DFT results

r2SCAN gives monoclinic Zn2CdOTe2 in #8 a mean bond length between the O site and its 4 nearest neighbours of 2.133 angstrom.